formula, space group, functional, calculated direct gap Eg^dir [eV]
LaGdO3 (lanthanum gadolinium oxide), "Pnma, orthorhombic", r²SCAN, 4.75